DFT results

At the r2SCAN+D3(BJ)-ATM level, Al₃InP₄ (Pmm2) shows a calculated smallest direct gap of 1.825 eV.
At the PBEsol level, F₆InNaSr (P312) (P = 7.5 GPa) shows a calculated smallest direct gap of 5.772 eV.